Calculated properties

We ran HSE06 on CsH<sub>5</sub>O<sub>8</sub>P<sub>2</sub> in P2<sub>1</sub>/c, monoclinic and found that its theoretical E<sub>g</sub> is 7.45 eV.
When ErI<sub>6</sub>InRb<sub>2</sub> in R-3, rhombohedral is calculated with r2SCAN+rVV10 (remark: 4f levels left out), the theoretical E<sub>g</sub> is 2.76 eV.
We ran HSE06 on Cl<sub>8</sub>CsGa<sub>2</sub>Rb in R-3, rhombohedral and found that its theoretical E<sub>g</sub> is 6.21 eV.
We ran HSE06 on AmBr<sub>6</sub>CuFr<sub>2</sub> in Fm-3m, cubic and found that its theoretical E<sub>g</sub> is 1.09 eV.
When BaTe<sub>4</sub>Y<sub>2</sub> in Cmcm, orthorhombic is calculated with HSE06, the theoretical E<sub>g</sub> is 1.07 eV.
When GaSb<sub>2</sub>Sm in C222<sub>1</sub>, orthorhombic is calculated with r2SCAN+rVV10 (remark: 4f levels left out), the theoretical E<sub>g</sub> is 0.00 eV.
We ran HSE06 on GeMgYb in Pnma, orthorhombic and found that its theoretical E<sub>g</sub> is 0.00 eV.
We ran r2SCAN+rVV10 on AuBi<sub>3</sub>Se<sub>2</sub> in P-3m1, trigonal and found that its theoretical E<sub>g</sub> is 0.00 eV.
We ran HSE06 on Mg<sub>5</sub>MnSb<sub>4</sub> in P3m1, trigonal and found that its theoretical E<sub>g</sub> is 0.77 eV.
We ran HSE06 on TlGdS2 in P63/mmc and found that its theoretical E<sub>g</sub> is 2.13 eV.
When AgCl<sub>6</sub>K<sub>2</sub>La in P2<sub>1</sub>/c, monoclinic is calculated with HSE06, the theoretical E<sub>g</sub> is 5.11 eV.
We ran HSE06 on Mg30MnVO32 in P4/mmm and found that its theoretical E<sub>g</sub> is 3.23 eV.